Calculated properties

Calculations on a surface O atom (bonded to 2 Hf, and to Co of the adsorbate; level with the adsorbate-free surface's top heavy atom) beside the adsorbed product of the step CCTBA → CO* + C11H10Co2O5* (CCTBA dissociates at its Co-C bond) on bare, unpassivated (-111) surface of the monoclinic polymorph of HfO2 (coverage 0.76 per nm²) with r2SCAN+rVV10 (remark: the product may have lower forms) yield a min. O-Hf bond distance of 2.05 Å, a largest bond length d(O–Hf) of 2.06 Å and a length of the O-Co bond to the adsorbed species of 2.01 Å.